formula; symmetry; system; method; remark; result
SiSn; P63mc; -2% biaxial strain in the (0001) plane; GFN1-xTB (tight binding); -; V/N 26.9 A^3/atom
Pt₂AgAu; P2/m, monoclinic; under biaxial strain of +2% in the (001) plane; r²SCAN; -; "a 4.958 Å; unit cell dimension b 2.859 Å; cell length c 4.929 Å; mass per unit volume 17.52 g/cc; ⟨dNN⟩ 2.849 Å; shortest center-to-vertex distance in the Ag coordination polyhedron 2.849 Å"
Ca₂Rh₃Co; R3̄m, rhombohedral; -; PET-OMat-S (machine-learned potential); -; V/N 17.4 A^3/atom
Gd₂Co₂Si₃Ge₃; C2, monoclinic; -; r²SCAN; -; net spin moment 1.39 Bohr magnetons per atom
LaPtAuIn; R3m, rhombohedral; -; GGA-PBEsol; -; "density of states within about 0.2 eV of the Fermi energy 0.549 states/eV per atom; mean Fermi velocity ⟨vF⟩ 5.996 10⁵ m/s; VRH shear modulus G 28.78 GPa; E_Hill 77.98 GPa; elastic stiffness constant C11 146.9 GPa; elastic stiffness constant C12 94.06 GPa"
Cu₂Al₂SeS₃; C2, monoclinic; +1% [010] uniaxial strain; HSE; -; V/N 19.5 A^3/atom
ordered Sc₀.₅Ga₀.₅N; Cm, monoclinic; -2% [010] uniaxial strain; r²SCAN; -; lowest ω_opt(Γ) (< 0 if imaginary) 133.9 cm^-1
Mg₄NbBiN₆; Cm, monoclinic; -; GGA-PBEsol; doubtful; harmonic mean of the directional hole effective masses 2.275 m_e
ordered Ba₀.₅Sr₀.₅; Fd3̄m, cubic; -; r2SCAN-L; -; "density of states within about 0.2 eV of the Fermi energy 1.601 states/eV per atom; mean Fermi velocity ⟨vF⟩ 2.286 10⁵ m/s"
KNaLiVS₄; I4̄, tetragonal; -; GGA-PBEsol; -; bulk modulus K 26 GPa
Rb3YCl6; R-3; on the lattice of Rb3YBr6; GGA-PBEsol; -; ε(0) 8.2
sodium hexafluoroarsenate; R3̄, rhombohedral; -; WC; -; V/N 13.1 A^3/atom
Cd₅OSe₄; I4̄m2, tetragonal; in the unit cell of Cd₅OS₄; RS-DDH; -; calculated energy gap 1.39 eV
Pb₃SnSSe₃; Cm, monoclinic; -; GGA-PBEsol; -; bulk modulus K 55 GPa
PdPtNi₂GeSi; P4mm, tetragonal; -0.8% [110] uniaxial strain; MACE-MPA-0 (machine-learned potential); -; lowest ω_opt(Γ) (< 0 if imaginary) 82.34 cm^-1
RuPtCuAl; F4̄3m, cubic; -; r²SCAN; -; V/N 13.3 A^3/atom